Simulation summary

h-BN in P63/mmc, Cl on N's site by DD-RSH-CAM -> ε(2−/0) − Ev 5.80 eV, Ec − ε(2−/0) 0.93 eV
YAG (Y₃Al₅O₁₂), Zr_Y by DD-RSH-CAM (remark: less sure for a partly filled d or f shell; the host's gap may be too wide; this method missed its lab check) -> ε(0/+) − Ev 6.07 eV, Ec − ε(0/+) 2.02 eV
interstitial oxygen in low-density amorphous InGaZnO₄ (4.75 g/cm³), at a site where it rests at charge 0 as a peroxide ion, with O bonded to Ga at 1.90 Å, In at 2.28 Å, and O bonded to Zn at 2.15 Å, In at 2.25 Å, In at 2.26 Å by HSE06 (remark: a learned potential made the glass; not checked against measurements, and a related check on crystals missed; one site in one model; includes a lasting rearrangement of the glass) -> ε(2−/0) − Ev 1.49 eV
Mg_W point defect in suspended monolayer 2H-WSe₂ by r²SCAN+rVV10 + SOC (remark: such values missed their lab check) -> ε(0/+) − Ev -0.22 eV, Ec − ε(0/+) 1.63 eV, position of the +1/0 defect transition level relative to E_vac -5.31 eV, ε(−/0) − Ev 0.63 eV, Ec − ε(−/0) 0.79 eV, position of the 0/-1 defect transition level relative to E_vac -4.46 eV